Within r2SCAN, Ca5La in P-6m2 is found to have a highest magnetic moment on any atom of 0.32 Bohr magnetons, a saturation magnetization of 0.00 T, a Fermi-level spin polarization magnitude of 0.00 % and a min(E$_{non}$-FM) − E$_{FM}$ of -29 meV per magnetic atom.
A (0001) slab of hexagonal scandium indium sulfide ScInS$_{2}$ in P6$_{3}$/mmc, hexagonal was studied in r2SCAN (remark: may be polar), where its surface formation energy equals 0.58 J/m².
Within r2SCAN, lambda-WFe$_{2}$ is found to have a shear modulus of 120 GPa and a Young's modulus of elasticity of 307 GPa.
tetragonal hafnium zirconium antimonide HfZrSb in I4/mmm, tetragonal was studied in r2SCAN, where its formation energy equals -0.65 eV per atom.
triclinic SrH$_{4}$P$_{2}$O$_{6}$ in P$\bar{1}$, triclinic was studied in HSE06+D3, where its formation energy equals -1.89 eV per atom.
Cu2B2Te3S in C2 was studied in HSE06, where its net magnetization equals 0.00 μB per atom.
A (110) slab of chalcopyrite CuAlS$_{2}$ in I$\bar{4}$2d, tetragonal was studied in r2SCAN, where its IP equals 5.65 eV.
rhombohedral sodium barium antimonide Na$_{4}$BaSb$_{2}$ in R$\bar{3}$m, rhombohedral was studied in r²SCAN+rVV10, where its crystallographic density D$_{x}$ equals 3.61 g/cm3, its E$_{compound}$ − E$_{competing}$ phases equals 13 meV atom⁻¹ and its atomisation energy per atom equals 2.53 eV per atom.